We ran DFT (PBEsol) on hexagonal SrNiO3 (space group P63/mmc) (at 6 GPa) and found that its mean electron effective mass is 1.12 electron masses.
We ran PET-MAD-S 1.6 (machine-learned potential) on Sr4SnS5 (space group I4/m) and found that its shear modulus (Hill average) is 33.69 GPa, its Young's modulus (Hill average) is 83.59 GPa, its elastic constant C11 is 112.3 GPa, its elastic constant C12 is 28.59 GPa, its elastic constant C13 is 19.46 GPa and its elastic constant C33 is 124.0 GPa.
We ran OFR2 on SrCaAg2F8 (space group I422) (remark: doubtful: a missing or small moment may come from starting with too little spin, or none) and found that its density of states within about 0.4 eV of the Fermi level is 0.446 states/eV per atom.
We ran DFT (PBEsol) on CaCrRh2 (space group P4/mmm) (at p = 3 GPa) and found that its orbital moment of the most magnetic element is 0.026 μB.
When Cd4SnSe5 (space group I-4) (in the unit cell of Cd4ZnSe5) is calculated with mBJ, the mean electron effective mass is 0.64 electron masses.
When Rh7Li (space group Fm-3m) is calculated with HSE12s, the bulk modulus is 255 GPa.
We ran DFT (PBEsol) on ScNb4Fe5 (space group P4/mmm) (-1.2% [100] uniaxial strain) and found that its calculated band gap is 0.00 eV.
When TiVN2 (space group R-3m) (+2.4% uniaxial strain along [11-20], other dimensions held) is calculated with MS-PBEl, the density of states within about 0.2 eV of the Fermi level is 0.541 states/eV per atom and the mean Fermi velocity is 4.558 10⁵ m/s.
We ran DFT (PBEsol) on Al2Si2O7 (space group P21/c) and found that its elastic Debye temperature is 754.9 K.
We ran PET-MAD-S 1.6 (machine-learned potential) on Y4Li4Se3STe4 (space group Pm) and found that its lowest optical phonon at the zone centre (negative if imaginary) is 40.37 cm⁻¹.
When Si3CSe8 (space group C2) is calculated with DFT (r2SCAN), the hole mass (harmonic mean over directions) is 1.133 m_e, the shear modulus (Hill average) is 9.05 GPa, the Young's modulus (Hill average) is 23.57 GPa, the Poisson's ratio (Hill average) is 0.302 and the longitudinal speed of sound in a polycrystal is 3.056 km/s.
When PdS (space group P63/mmc) ((0001)-plane biaxial strain: +1%) is calculated with DFT (r2SCAN), the lowest optical phonon at the zone centre (negative if imaginary) is 79.33 cm⁻¹.
We ran hybrid DFT (HSE06) on ZrMo5 (space group Cmmm) and found that its volume is 16.2 Å³ per atom.
We ran PBEsol+DMFT on Ba2Fe2O7 (space group Fd-3m) and found that its largest lasting moment of a d shell in the paramagnet is 3.119 μB and its largest instantaneous moment of a d shell is 3.365 μB.
We ran DFT-LDA on Fe2Si (space group P-3m1) (+0.8% [0001] uniaxial strain) and found that its volume is 10.1 Å³ per atom.
We ran r2SCAN+D4 on monoclinic tetrathiafulvalene (C6H4S4) ((001)-plane biaxial strain: +0.5%) (remark: doubtful) and found that its mean electron effective mass is 1.36 electron masses.